NbS2 (space group Pa-3)
functional: GFN1-xTB (tight binding)
remark: doubtful: this method may have relaxed the cell to another structure than the given one
bulk modulus: 74 GPa
measured: NbS2 (phase not stated): bulk modulus = 57 GPa

PbS (space group I4/mmm, tetragonal)
functional: r2SCAN+rVV10
bulk modulus: 60 GPa
measured: PbS (Fm-3m): bulk modulus = 52.8 GPa

RbGdSeS (space group P2/m, monoclinic), using the CsGdSeS cell parameters
functional: SevenNet-l3i5+D3(BJ) (machine-learned potential)
bulk modulus: 27 GPa

half-Heusler LiInGe (space group F4̄3m, cubic)
functional: PBEsol
bulk modulus: 49 GPa

RbLiHgTe2 (space group I-4m2)
functional: r2SCAN
bulk modulus: 20 GPa

Sr₂AuZn₂Sb₃ (space group P6₃/mmc, hexagonal), at 0.5 GPa
functional: PBEsol
bulk modulus: 53 GPa

HfTiMo2O10 (space group P-1)
functional: MACE-MPA-0 (machine-learned potential)
bulk modulus: 45 GPa

Al₄InGaN₂ (space group P6̄m2, hexagonal)
functional: PBEsol
bulk modulus: 92 GPa

BeHgSiSe₄ (space group I4̄, tetragonal), using the BeHgGeSe₄ cell parameters
functional: PBEsol
bulk modulus: 40 GPa

LiNbRhAl (space group F4̄3m, cubic)
functional: HSE06
bulk modulus: 168 GPa

delta-Pd₂Al₃ (space group P3̄m1, trigonal)
functional: PBEsol
bulk modulus: 140 GPa

LaPt₃ (space group Pm3̄m, cubic)
functional: PBEsol
bulk modulus: 172 GPa